First-principles data

compound & symmetry & system & method & remark & result \\
\hline
monoclinic Cu10Al11SiO24H & Pm, #6 & - & r2SCAN+U+rVV10 & - & volume 9.7 Å³/atom \\
monoclinic Hf3Y2N6 & C2/m, #12 & (131) face & r2SCAN & - & surface energy per unit area 1.02 J m⁻² \\
rhombohedral V11Hf3C12 & R-3, #148 & - & r2SCAN & - & volume 10.4 Å³/atom \\
CoMoN2 & P63/mmc & (10-14) surface & r2SCAN & perhaps lowered by a distortion & surface energy per unit area 2.53 J m⁻² \\
RhIr8HgAl8 & P4/nmm & - & r2SCAN & - & calculated energy band gap 0.00 eV \\
rhombohedral SnAgBr3 & R3c, #161 & - & HSE06 & - & calculated smallest valence-to-conduction band separation at the same k-point 3.22 eV \\
tetragonal HgMgGe2P4 & I-4, #82 & - & r2SCAN+rVV10 & - & volume 22.0 Å³/atom \\
K3Sr2Ca2Bi3F20 & I41/amd & - & HSE06 & - & calculated smallest valence-to-conduction band separation at the same k-point 6.05 eV \\
EuB2O4 & P21/c & (120) surface & r2SCAN & - & surface energy per unit area 0.71 J m⁻² \\
rhombohedral Ca2SeS & R3m, #160 & - & r2SCAN+rVV10 & - & net magnetic moment μ 0.00 μB per atom \\
orthorhombic Sn3Ir & Cmce, #64 & - & r2SCAN & - & volume 21.9 Å³/atom \\
monoclinic vanadium(II) phosphate & P2_1/c, #14 & - & r2SCAN+U & the magnetic order is undecided & net magnetic moment μ 0.23 μB per atom \\